First-principles data

According to HISS, V_O+F near the SiO2-on-Si(001) interface (model 2) (0.8 Å deep in Si, measured from interface 1) (remark: one site in one model; not checked against measurements) has a passivation energy relative to F2 molecules (negative if exothermic) with the Fermi level at Si midgap of -3.51 eV and an E(products) − E(reactants) for passivation by HF yielding 1/2 H2, with ε_F at silicon midgap of -0.47 eV.
According to HISS, an O vacancy with added 2 F near the interface of HfO2/SiO2 on Si(001) (model 2) (0.0 Å beneath the top (001) surface of Si in contact with SiO2, interface 1) (remark: one site in one model; not checked against measurements) has a passivation energy relative to F2 molecules (negative if exothermic) with the Fermi level at Si midgap of -8.48 eV and a passivation reaction energy (negative if exothermic) from 2 HF, releasing H2 (Fermi level at mid-gap of Si) of -2.40 eV.
According to HISS, the F-decorated V_N near the interface between Si3N4 and the polar GaN surfaces (N-face GaN(000-1)/Si3N4, interface no. 2, 6.0 Å on the GaN side) (remark: one site in one model; not checked against measurements) has a passivation reaction energy relative to F2 molecules, with the Fermi level at GaN midgap (negative if exothermic) of -4.51 eV and a passivation reaction energy (negative if exothermic) from HF, releasing 1/2 H2, Fermi level at mid-gap of GaN of -1.47 eV.
At the HSE06 level, the (V_O + F) complex near the SiO2/Si0.75Ge0.25(110) interface with Si0.75Ge0.25 coherently strained to Si (0.3 Å from interface 1 on the amorphous SiO2 side) (remark: one site in one model; not checked against measurements) shows a passivation reaction energy relative to F2 molecules, with the Fermi level at Si0.75Ge0.25 midgap (negative if exothermic) of -3.23 eV and a passivation reaction energy (negative if exothermic) from HF, releasing 1/2 H2, Fermi level at mid-gap of Si0.75Ge0.25 of -0.33 eV.
At the r²SCAN level, C_O+F near the a-SiO2/a-InGaZnO4 interface (model 2) (6.6 Å from interface 1 on the amorphous InGaZnO4 side) (remark: one site in one model; includes a wider rearrangement of the stack; an unsure charge correction; not checked against measurements) shows an energy of reaction for passivation, atoms referenced to F2 molecules, Fermi energy at midgap of a-InGaZnO4 (negative = exothermic) of -2.13 eV and a defect passivation energy using HF precursor, 1/2 H2 released, mid-gap Fermi level of amorphous InGaZnO4 (negative = energy released) of 0.68 eV.
According to HISS, O vacancy with added F near the amorphous La2O3/amorphous HfO2 interface (0.5 Å from interface 1 on the amorphous HfO2 side) (remark: one site in one model; a lower structure may be missing; not checked against measurements) has an energy of reaction for passivation, atoms referenced to F2 molecules, Fermi energy at midgap of a-La2O3 (negative = exothermic) of -4.95 eV and a defect passivation energy using HF precursor, 1/2 H2 released, mid-gap Fermi level of amorphous La2O3 (negative = energy released) of -1.91 eV.
According to HISS, a complex of added F and an N dangling bond (two Si nearest neighbors) in the vicinity of the Si3N4/Si(001) interface (1.4 Å from interface 2 on the amorphous Si3N4 side) (remark: one site in one model; the site was built around H, so may be tight; a lower structure may be missing; not checked against measurements) has a passivation energy relative to F2 molecules (negative if exothermic) with the Fermi level at Si midgap of -1.09 eV and an E(products) − E(reactants) for passivation by HF yielding 1/2 H2, with ε_F at silicon midgap of 1.95 eV.
At the r²SCAN level, O vacancy with added F near the amorphous HfO2/amorphous Al2O3 interface (1.9 Å from interface 1 on the amorphous Al2O3 side) (remark: one site in one model; a lower structure may be missing; not checked against measurements) shows an energy of reaction for passivation, atoms referenced to F2 molecules, Fermi energy at midgap of a-HfO2 (negative = exothermic) of -5.32 eV and a defect passivation energy using HF precursor, 1/2 H2 released, mid-gap Fermi level of amorphous HfO2 (negative = energy released) of -2.51 eV.